First-principles data

| crystal | system | functional | remark | binding energy (positive if bound) relative to interstitial H 5.5 Å into the amorphous InGa3Zn2O8 (Fermi level at the VBM of amorphous InGa3Zn2O8) [eV] | binding energy (positive if bound) relative to interstitial H 5.5 Å into the amorphous InGa3Zn2O8 (Fermi level at mid-gap of amorphous InGa3Zn2O8) [eV] |
|---|---|---|---|---|---|
| an O vacancy with added H near the interface of amorphous Al2O3 on amorphous InGa3Zn2O8 | 4.9 Å into the amorphous InGa3Zn2O8 from interface 1 | HSE06 | one site in one model; a lower structure may be missing; the passivant doesn't stay bonded at the defect; includes a wider rearrangement of the stack; its depth differs with its charge; not checked against measurements | -0.02 | -0.02 |